First-principles data

atomistic model 2 of a layer of SiO₂ on top of Si₃N₄, O atom (bonded to 2 Si at 1.69 to 1.70 Å with an angle of 115°; 2.3 Å from the defect's centre; 2.1 Å into the amorphous Si3N4 from the interface) at a Si dangling bond (backed by three N) (charge 0; spin moment 1 μB; 2.3 Å into the amorphous Si3N4 from the interface) in a stack | PBEsol ΔSCF on HSE06 geometries (remark: atoms' shifts narrowly missed their lab check; one small model of the interface; includes this model's interface dipole) | initial-state contribution to the O 1s core-level shift relative to the mean line position inside defect-free amorphous SiO₂: 0.20 eV | O 1s binding energy shift arising from final-state effects, relative to the average line inside the amorphous SiO₂ in the absence of the defect: -0.93 eV
the gas-phase dissociative electron attachment e⁻ + MnCl3 → MnCl2 + Cl⁻ | CCSD(T)//ωB97X-D3(BJ) (remark: not checked against measurements) | 0 K thermochemical limit for the reaction: -2.02 eV
PF₂O adsorbate on Rh(111) | RPBE//rev-vdW-DF2 (remark: the same calculation in rev-vdW-DF2 missed its lab check) | formation energy relative to H₂O(g), PH₃(g), HF(g) and H₂(g): -1.81 eV
one Mo interstitial in organosilicate glass (SiCOH) with one CH3 per Si, charge 0, mean over cells | r2SCAN+rVV10 on r2SCAN geometries (remark: not checked against measurements; the glass is a bond-switching model; charge or spin leaves the guest in some cells; an electronic state is unsure; a lower path may be missing) | ΔE‡ for 10 Å migration from the lowest-energy site: 2.88 eV
reaction of WF₆ with SiH₄ to form W(SiH₃)F₅ and HF in the gas phase | ωB97M-V//ωB97X-D3(BJ) (remark: not checked against measurements) | activation enthalpy at 298 K relative to the separated reactants on the singlet surface: 219.9 kJ/mol
amorphous Si₃N₄, surface groups: 4.3 NH₂/nm² + 4.3 NH/nm², reaction Ru(tmm)(CO)3 → Ru(tmm)(CO)2* + CO (Ru(tmm)(CO)3 = tricarbonyl(trimethylenemethane)ruthenium) at a full inhibitor layer of trichloro(propyl)silane (bound by Si(nPr)Cl3 + H* → SiC3H7Cl2* + HCl; 2.6 per nm²), less one molecule per cell,, 1.16 nm² cell, gas at 10 Pa | transition-state theory on rev-vdW-DF2//r2SCAN+rVV10 (remark: not checked against measurements; an unconfirmed saddle; its edge-sharing tetrahedra may be unusually reactive; one patch of a glass that a learned potential made; the slab has a lower form; with estimated vibrations) | log10 of the net rate per site in s⁻¹ at 150 °C, ignoring competing reactions: -20.0 | log10 of the net rate per site in s⁻¹ at 250 °C, ignoring competing reactions: -16.3 | log10 of the net rate per site in s⁻¹ at 350 °C, ignoring competing reactions: -13.7
a-HfO₂ (6.7 OH/nm²), (cyclopentadienyl)tris(dimethylamido)hafnium adsorbed on a full inhibitor layer of ethanethiol (bound by EtSH + OH* → C2H5S* + H2O; 3.3 per nm²), less one molecule per cell,, 1.19 nm² cell, gas at 10 Pa | transition-state theory on rev-vdW-DF2//r2SCAN+rVV10 (remark: not checked against measurements; one patch of a glass that a learned potential made; with estimated vibrations) | log10 of the equilibrium fractional coverage by the intact molecule at 250 °C, ignoring reactions: -5.8
V_O containing one H in amorphous In_3Sn_1Zn_2O_x, charge 0, with H bonded to In at 1.98 Å, In at 2.00 Å, and 2.70 Å from the nearest O | r2SCAN (remark: a learned potential made the glass) | QTAIM charge of H: -0.51 e
surface step RuOF₄* + Si* → RuOF₃* + SiF* on the (0001) face of ruthenium | r2SCAN+rVV10//rev-vdW-DF2 (remark: the same calculation in rev-vdW-DF2 missed its lab check) | activation barrier from reactants adsorbed at infinite separation: 0.54 eV
rough Ir(111) (fcc, 0.5 ML self-adatoms, random lattice sites), mean of 2 samples, 102 Å² surface cell | LAK + Boltzmann transport (remark: the same calculation in r2SCAN missed its lab check) | surface diffuseness 1 − p (0 = fully specular): 0.865 | Δρ·d per surface, thick-film limit: 5.12 μΩ cm nm
neutral C atom interacting with a neutral Cl atom in vacuum, lowest electronic state found, head-on collision, by centre-of-mass energy | scalar-relativistic MP2 (remark: not checked against measurements) | closest-approach distance at 1000 eV: 0.3079 Å | closest-approach distance at 3000 eV: 0.1786 Å
hexagonal palladium silicide Pd₂Si(101̄1) slab (P6̄2m), outer planes as cut: Pd/Pd/Pd/Si at depths of 0.0/0.3/0.8/1.0 Å | r2SCAN+rVV10//rev-vdW-DF2 (remark: not checked against measurements) | electron work function: 4.58 eV [observed: Pd2Si (P-62m): work function 5.1 eV]
orthorhombic Sr₃In₁₁ intermetallic (Immm), r2SCAN structure, axes a < b < c | PBEsol | G/A (ballistic) across (001): 0.349 ×10¹⁵ S/m² | G/A (ballistic) across (100): 0.384 ×10¹⁵ S/m² | G/A (ballistic) across (010): 0.330 ×10¹⁵ S/m² | G/A (ballistic) across (110): 0.378 ×10¹⁵ S/m² | G/A (ballistic) across (101): 0.379 ×10¹⁵ S/m² | G/A (ballistic) across (011): 0.351 ×10¹⁵ S/m²
Al-doped Si₃Ge (P-4m2, 0.694% of Si sites substituted, 2.5×10²⁰ cm⁻³), ordered alloy, periodic array of neutral dopants, site beside 2 Si and 2 Ge, at the undoped r2SCAN lattice, site symmetry mm2, no spin-orbit coupling | r2SCAN (remark: the same calculation in HSE06 missed its lab check; another form is close in energy, and other methods may prefer it) | optical mass m_opt of the pristine host in the rigid-band approximation (RBA) at equivalent hole doping: 0.317 m₀ | ħω_p (unscreened, undoped host in the RBA, equal hole density): 1.05 eV
bare molybdenum(110), reaction [C4H9O3P]H* + MoO2Cl2 → [C4H9O3P]MoO2Cl* + HCl at a full inhibitor layer of butylphosphonic acid (bound by BuPO3H2 → PC4H10O3* + ½ H2; 5.9 per nm²), less one molecule per cell,, 1.54 nm² cell, gas at 10 Pa | transition-state theory on optB88-vdW//r2SCAN+rVV10 (remark: not checked against measurements; from a constrained structure, not a true saddle; the adsorbed precursor is ionized, so this holds only at about one per cell; the reference layer relaxed to a lower form; with estimated vibrations) | log10 k_fwd (k_fwd in s⁻¹, adsorbed reactant) at 400 °C: -5.8
neutral Sn atom interacting with a neutral La atom in vacuum, lowest electronic state found, head-on collision, by centre-of-mass energy | scalar-relativistic r2SCAN (remark: not checked against measurements; r2SCAN's free La atom has a configuration that isn't the lowest in CCSD(T)) | closest-approach distance at 1 eV: 2.178 Å | closest-approach distance at 3 eV: 2.078 Å | closest-approach distance at 10 eV: 1.872 Å | closest-approach distance at 30 eV: 1.612 Å | closest-approach distance at 100 eV: 1.285 Å
monoclinic indium gallium zinc oxide InGaZnO₄ (P2/m), pair made of a F interstitial and F at the O position, with its cations ordered, in its lowest form at each charge | HSE06 (remark: the supercell may bias an open shell's anisotropy; not checked against measurements) | algebraically smallest eigenvalue of P_ij, the elastic dipole tensor, in the +2 charge state with E_F at the valence-band edge (positive if the crystal expands): 16.0 eV | P_2 (principal elastic dipole components ordered P_1 ≤ P_2 ≤ P_3, positive = expansive), q = +2, E_F = E_VBM: 18.1 eV | largest eigenvalue of the defect force-dipole tensor at charge +2, with the Fermi level at the valence band edge (positive when the defect expands the lattice): 18.8 eV
gaseous PtCl2(CO)⁻, doublet, anion of: carbonyldichloroplatinum | ωB97X-D3(BJ) | Pt Hirshfeld charge: 0.09 e | Hirshfeld partial charge on each chlorine atom: -0.46 e | Hirshfeld charge of the carbonyl ligand: -0.18 e | Hirshfeld spin on Pt: 0.66 | minimum Hirshfeld spin population on any Cl atom: 0.07 | highest Cl Hirshfeld spin population: 0.21
bare tungsten(110), Mo(CO)6 adsorbed on a full inhibitor layer of isopropanol (bound by iPrOH → C3H7O* + ½ H2; 4.0 per nm²), 1.48 nm² cell | transition-state theory on r2SCAN+rVV10 (remark: not checked against measurements; it binds more strongly between the inhibitors; with estimated vibrations) | common logarithm of k_des in s⁻¹ for the molecularly adsorbed species leaving intact at 150 °C: 12.3
amorphous Al₂O₃/amorphous InGaZn₄O₇ heterostructure, Al atom (bonded to 5 O at 1.77 to 1.96 Å; 1.8 Å into the amorphous Al2O3 from the interface) in a stack | HSE06 (remark: one small model of the interface) | ground-state IAO charge of Al: 1.22 e
amorphous indium gallium zinc oxide with an atomic ratio of In:Ga:Zn = 2:1:1, In atom (neighbours O at 2.04, 2.11, 2.13 and 2.13 Å; H at 1.86 Å; nearest metal In at 3.27 Å; 1.86 Å from the defect) at interstitial H (charge 0; as H on metal; nearest metals In at 1.9 Å, Ga at 2.5 Å, In at 3.0 Å, Zn at 3.2 Å and In at 3.3 Å) | LAK on r2SCAN geometries (remark: a learned potential made the glass; the structure isn't a minimum in HSE06; this form is never the stable one in HSE06) | s-projected atomic spin population (PAW sphere): -0.018 electrons | p-orbital spin population in the atom's PAW sphere: -0.002 electrons | d-orbital spin population in the atom's PAW sphere: 0.035 electrons
(100) face of Si₀.₅Ge₀.₅ with a dimer reconstruction of 2×1 periodicity and one chemisorbed hydrogen per dimer atom, recoil ejection of H from the surface, kick along the outward normal to the H atom, which has 1 H-Ge bond to the surface and is outermost, 1.22 nm² cell at 0 K, one trajectory after a recoil of 3.324 eV | r2SCAN molecular dynamics | out-of-plane kinetic energy of the hydrogen atom at 2.26 fs: 2.32 eV | out-of-plane kinetic energy of the hydrogen atom at 5.23 fs: 1.05 eV | out-of-plane kinetic energy of the hydrogen atom at 9.63 fs: 0.48 eV | out-of-plane kinetic energy of the hydrogen atom at 15.85 fs: 0.24 eV
(101̄0) surface of AlN with one NH₂ group bonded to each outermost aluminum and one hydrogen atom to each outermost nitrogen, band of the Al-N stretch of NH2 bonded to Al and Mo (mixed with the rock of NH2 bonded to Al and Mo; wag of NH2 bonded to Al; one mode per cell) at the reacting site after the step N-H* + MoO2Cl2 → N-MoO2Cl* + HCl, 0.9 nm² cell | PBEsol (remark: not checked against measurements; the product may have lower forms; rough, from few k-points) | integrated IR absorption intensity per cell, summed over both in-plane polarisations: 130 km/mol
perovskite polymorph of SrZrO₃, (001) film at -2% biaxial strain, space group P21/m, pseudocubic axes a ≤ b, single domain at 0 K and fixed strain | PBEsol (remark: not checked against measurements) | mean static relative permittivity: 35.5 | static dielectric constant ε_s normal to the film plane: 46.9 | ε_a(0): 27.9 | zero-frequency dielectric constant for E ∥ b: 31.7 | c-axis static κ: 46.9
reaction [Mn(H₂O)₆]²⁺ + C₂H₆O₇P₂²⁻ ⇌ [Mn(C₂H₆O₇P₂)(H₂O)₄] + 2 H₂O in aqueous solution, ligand, in any protonation state: 1-hydroxyethane-1,1-diphosphonate | PBE0-D3(BJ)/SMD//B3LYP-D4 with no outer waters (remark: the same calculation in ωB97M-V/SMD missed its lab check; the method's mean absolute error on like measurements is 8.8 log units) | log10 of the complex formation constant at 25 °C: 15.2
the reaction Al(Me-amd)Cl2* → Al(Me-amd)Cl* + Cl* on Al/Sc-terminated Al3Sc(111), Me-amd: N,N'-dimethylacetamidinate | harmonic transition-state theory on r2SCAN+rVV10//rev-vdW-DF2 (remark: the same calculation in rev-vdW-DF2 missed its lab check on barriers; an earlier saddle may be higher) | log10 of the backward rate constant in site⁻¹ s⁻¹ at 300 °C and unit coverages: 8.6 | base-10 logarithm of the reactive sticking coefficient at 300 °C: 0.0
α-cristobalite SiO₂(101) surface with a single-silanol density of 4.9 nm⁻², reaction O-SiH(NMe2)2* + H → O-SiH(NMe2)* + HNMe2 (ligand's removal by a hydrogen atom; following O-H* + SiH(NMe2)3 → O-SiH(NMe2)2* + HNMe2; the grafted Si is bonded to one O of the surface), 1.63 nm² cell | HSE06-D3(BJ)//r2SCAN+rVV10 with a ωB97M-V cluster correction (remark: not checked against measurements; the saddle covers only part of the step) | E_a from the adsorbed state: 0.51 eV | apparent activation energy (TS relative to the separated reactants): 0.56 eV | effective energy barrier including the desorption step (largest climb from any state to any later state): 0.56 eV
amorphous Si₃₆F₈O₆₈ representing fluorosilicate glass (SiOF) with 7 at.% F, one NO molecule, at one cell's lowest site, centred 2.82 Å from the nearest atom of the undisturbed glass, closest contact O to F 2.89 Å | r2SCAN on r2SCAN+rVV10 geometries (remark: not checked against measurements; the glass is a bond-switching model; the search can miss sites where the gas takes an electron or reacts) | E_sol (vs. free gas, < 0 if bound): -0.12 eV
the gas-phase dissociative ionization e⁻ + Ge(OH)(acac) → Ge(OH) + acac⁺ (rearranged) + 2 e⁻, acac: acetylacetonato | ωB97M-V//ωB97X-D3(BJ) (remark: not checked against measurements) | 0 K thermochemical limit for the reaction: 12.34 eV
gaseous Mg(SH)2, name: bis(sulfanyl)magnesium | binary-encounter-Bethe (BEB) theory on Hartree-Fock orbitals with an ωB97M-V threshold (remark: not checked against measurements) | total ionization cross section at an incident electron energy of 70 eV: 11.1 Å² | total ionization cross section at an incident electron energy of 100 eV: 10.1 Å² | total ionization cross section at an incident electron energy of 200 eV: 7.39 Å² | total ionization cross section at an incident electron energy of 500 eV: 4.05 Å² | total ionization cross section at an incident electron energy of 1000 eV: 2.39 Å²
the gas-phase dissociation SnMe3(NMe2) → SnMe2(NMe2) + CH3 | r2SCAN-D4//ωB97X-D3(BJ) (remark: not checked against measurements) | bond cleavage energy at 0 K: 2.45 eV
single Cu adatom on Cu(111) with the in-plane lattice compressed by 1.5% in both directions | PBEsol (remark: the same calculation in r2SCAN+rVV10 missed its lab check on metal adatoms) | adsorption energy referenced to the isolated gas-phase atom (negative if bound): -3.092 eV